First-principles data

According to DFT (r2SCAN), MgAg2PbS4 (space group P-42m) has a density of states within about 0.2 eV of the Fermi energy of 0.182 states/eV per atom.